First-principles data

Y2RuNiZn (space group Imm2), -2% (001) biaxial strain / GGA-PBEsol / density of states within about 0.2 eV of the Fermi energy 0.617 states/eV per atom / strain energy per atom 7.593 meV/atom / half-trace of the in-plane stress tensor (compression negative) -3.470 GPa
Zr3CuAl3Si2 (space group P-62m) / PET-MAD-S 1.6 (machine-learned potential) / formation energy from the elements -0.66 eV atom⁻¹
MgRhCu2 (space group I-4m2) / r2SCAN meta-GGA / formation energy from the elements -0.15 eV atom⁻¹
Sr2Au2ZnSi5 (space group Amm2), +0.5% uniaxial strain along [100] / MACE-MPA-0 (machine-learned potential) / strain energy per atom 0.078 meV/atom / longitudinal stress in uniaxial tension (+) or compression (−) 0.259 GPa
Ga4P3As (space group P3m1) / HSE06 hybrid DFT / ρ_calc 4.413 g/cm3 / mean distance to the closest neighbouring atom 2.381 Å / cell parameter a 3.891 Å / length of lattice vector c 12.82 Å / mean Ga-site bond distance (CN = 4) 2.390 Å
TaVPt6 (space group Cmmm) / PBEsol+SOC / density of states within about 0.2 eV of the Fermi energy 0.662 states/eV per atom / largest atomic spin magnetic moment 0.741 Bohr magnetons / magnitude of the largest atomic orbital magnetic moment 0.018 Bohr magnetons
Fr2NaTl3Cl6 (space group Amm2) / HLE17 / me* 0.68 m₀
LaNi2Si2 (space group I4/mmm) / HSE06 hybrid DFT / computed VBM–CBM gap 0.00 eV